Relaxed structures from a DFT study of interstitial P in BiSbTe3 (P2/m)

They can include metastable forms and reference structures, such as a clean host or a free molecule. Learned potentials proposed many of the starting structures, and made any amorphous part.

A periodic cell (Bi10PSb10Te30, charge -3), relaxed in DD-RSH-CAM:
51
Lattice="-7.5259 8.6777 0.0044 5.0161 4.3389 10.3884 2.5098 8.6777 -10.3928" pbc="T T T"
Sb 1.136 10.768 -8.521
Bi -2.509 13.185 -8.409
Te -0.026 8.66 -6.791
Te 0.103 12.954 -6.825
Te 3.227 10.832 -6.667
Te -3.843 15.264 -6.611
Te -1.148 10.88 -3.756
Te -1.285 15.22 -3.758
Te -1.148 6.436 -3.745
Te -5.14 13.05 -3.714
Te 2.356 8.699 -3.598
Te 2.39 13.023 -3.576
Te -1.187 19.562 -3.528
Bi -2.544 8.656 -2.082
Sb -6.243 10.83 -2.077
Bi -2.564 13.003 -2.076
Sb 1.198 6.52 -1.934
Sb 1.2 10.856 -1.93
Bi 5.084 13.044 -1.853
Sb 1.193 15.111 -1.946
Bi -2.557 17.287 -1.926
Te -3.805 10.8 -0.181
Te 0.109 4.123 -0.117
Te -0.073 13.057 -0.06
Te 0.083 17.555 -0.108
Te 3.755 6.488 0.033
Te -3.649 6.552 -0.026
Te 0.007 8.605 -0.029
Te -7.443 8.72 -0.008
Te 3.721 10.828 0.047
Te 3.561 15.225 -0.028
Sb -1.046 6.249 1.863
Sb -1.141 15.447 1.895
Bi 2.425 8.648 2.036
Sb 6.34 10.97 1.985
Bi 2.336 12.983 1.986
Bi 2.743 4.128 2.288
Bi -4.847 8.92 2.278
Sb -1.531 10.775 2.324
Te -2.161 8.141 3.599
Te 5.16 8.735 3.59
Te -2.167 13.539 3.639
P -3.61 10.831 3.703
Te 1.23 15.308 3.653
Te 1.24 6.391 3.759
Te 1.128 10.82 3.801
Te -0.012 13.031 6.609
Te 3.755 6.441 6.66
Te -0.087 8.686 6.767
Bi 2.55 8.66 8.413
Sb -1.19 10.819 8.398

A periodic cell (Bi10PSb10Te30, charge +1, atomic moments summing to 1.3 μB), relaxed in DD-RSH-CAM:
51
Lattice="-7.5259 8.6777 0.0044 5.0161 4.3389 10.3884 2.5098 8.6777 -10.3928" pbc="T T T"
Te 2.538 8.686 -10.289
Sb 1.256 10.834 -8.325
Bi -2.543 12.99 -8.283
Te 0.067 8.624 -6.679
Te 3.659 10.845 -6.569
Te 0.077 12.931 -6.629
Te -3.872 15.183 -6.629
P 1.868 11.693 -4.404
Te -1.213 6.452 -3.688
Te -1.357 10.692 -3.719
Te 2.795 13.828 -3.748
Te 2.33 8.432 -3.639
Te -5.128 12.971 -3.599
Te -1.15 15.151 -3.635
Sb 1.121 10.545 -2.186
Bi -2.501 12.958 -1.963
Bi -2.519 17.327 -1.983
Sb 1.177 6.336 -1.915
Bi -2.578 8.555 -1.95
Sb -6.274 10.812 -1.892
Bi 5.136 13.034 -1.909
Sb 1.141 15.3 -1.743
Te 3.724 10.874 -0.092
Te -0.054 8.566 0.045
Te -0.001 12.97 0.036
Te -3.782 15.115 0.026
Te -0.051 4.266 0.086
Te -3.822 6.47 0.094
Te -3.73 10.8 0.056
Te 3.755 15.195 0.084
Te -0.072 17.375 0.066
Bi 2.514 4.312 2.007
Sb -1.204 6.553 2.017
Bi 2.542 8.738 1.966
Sb -1.231 10.852 2.043
Bi 2.467 13.007 2.029
Sb -1.246 15.135 1.996
Bi -4.992 8.653 2.074
Sb 6.234 10.856 2.061
Te 1.267 6.585 3.633
Te -2.369 8.638 3.705
Te 5.113 8.647 3.668
Te -2.408 12.966 3.681
Te 1.207 10.818 3.75
Te 1.142 15.13 3.763
Te 3.913 6.522 6.72
Te -3.713 10.836 6.731
Te -0.162 12.989 6.807
Te -0.169 8.731 6.872
Bi 2.504 8.632 8.4
Sb -1.302 10.873 8.515
